Computed values

We ran r²SCAN+U+rVV10 on LuCrF5 (space group C2/c) and found that its theoretical minimum direct band gap is 3.37 eV.

When barium chromate(V) (space group R-3m, #166) is calculated with r2SCAN meta-GGA, the theoretical minimum direct band gap is 0.17 eV.

When B2BaSe6 (space group Cmce, #64) is calculated with HSEsol, the theoretical minimum direct band gap is 2.62 eV, the density is 4.75 g/cm3 and the signed distance to the hull of all other phases (positive above) is 5 meV per atom.

We ran HSE06 hybrid DFT on AgCd2GaTe4 (space group I-4, #82) and found that its theoretical minimum direct band gap is 1.18 eV, its density is 5.73 g/cm3 and its signed distance to the hull of all other phases (positive above) is 10 meV per atom.

We ran r²SCAN+U+rVV10 on CoI4Te2 (space group P2/c, #13) and found that its theoretical minimum direct band gap is 1.49 eV.

We ran HSE06 hybrid DFT on C3Cl4S2 (space group Cmcm, #63) and found that its theoretical minimum direct band gap is 2.42 eV.

When Ba2BiLuO6 (space group R-3, #148) is calculated with HSE06 hybrid DFT, the theoretical minimum direct band gap is 3.74 eV, the theoretical energy gap including spin-orbit interaction is 3.58 eV, the density is 8.13 g/cm3 and the signed distance to the hull of all other phases (positive above) is -82 meV per atom.

When Cl3STa (space group Pc, #7) is calculated with HSE06 hybrid DFT, the theoretical minimum direct band gap is 3.16 eV.

When AsCl6Cs2In (space group Fm-3m, #225) is calculated with HSE06 hybrid DFT, the theoretical minimum direct band gap is 0.55 eV.

We ran HSE06 hybrid DFT on O13Sb6 (space group Cm, #8) and found that its theoretical minimum direct band gap is 3.25 eV.

Measurements on ThGeO4 (I41/a) find a density of 7.98 g/cm³ (scheelite (α), directly measured density). When scheelite-type thorium germanate is calculated with PBE0, the theoretical minimum direct band gap is 6.88 eV, the density is 8.04 g/cm3 and the signed distance to the hull of all other phases (positive above) is 16 meV per atom.

We ran HSE06 hybrid DFT on O6SbTh3 (space group R3m, #160) and found that its theoretical minimum direct band gap is 2.69 eV.

We ran HSE06+D3 on BBr3CsH (space group P21/c, #14) and found that its theoretical minimum direct band gap is 6.12 eV, its density is 3.76 g/cm3 and its signed distance to the hull of all other phases (positive above) is 8 meV per atom.

We ran HSE06 hybrid DFT on GeTe3Tl3 (space group R-3, #148) and found that its theoretical minimum direct band gap is 1.01 eV and its theoretical energy gap including spin-orbit interaction is 0.92 eV.

We ran HSE06 hybrid DFT on Ca3InN3 (space group P63/m) and found that its theoretical minimum direct band gap is 1.80 eV.

When N2NiTi (space group R-3m, #166) is calculated with r2SCAN meta-GGA, the theoretical minimum direct band gap is 1.22 eV.

We ran HSE06 hybrid DFT on BiHgO2Br (space group C2/c) and found that its theoretical minimum direct band gap is 2.93 eV.

When RaBa2Th3O9 (space group P-3m1) is calculated with HSE06 hybrid DFT, the theoretical minimum direct band gap is 4.53 eV, the density is 7.76 g/cm3 and the signed distance to the hull of all other phases (positive above) is 88 meV per atom.

We ran HSE06 hybrid DFT on Cs2Sn2O3 (space group R-3m) and found that its theoretical minimum direct band gap is 1.58 eV.

We ran HSE06 hybrid DFT on Na2UTiO6 (space group R3) and found that its theoretical minimum direct band gap is 4.10 eV.

When AlBa2LiO4 (space group Cmc21, #36) is calculated with DFT (PBE), the theoretical minimum direct band gap is 3.76 eV.

When LiLu2O6Ta (space group R3, #146) is calculated with r²SCANh, the theoretical minimum direct band gap is 6.06 eV and the density is 8.43 g/cm3.

When K3O8P2Sm (space group P21/m, #11) is calculated with r²SCAN0 (remark: 4f levels left out), the theoretical minimum direct band gap is 8.10 eV.

We ran HSEsol on Cd3Se4Tl2 (space group C222, #21) and found that its theoretical minimum direct band gap is 1.99 eV, its density is 7.00 g/cm3 and its signed distance to the hull of all other phases (positive above) is 112 meV per atom.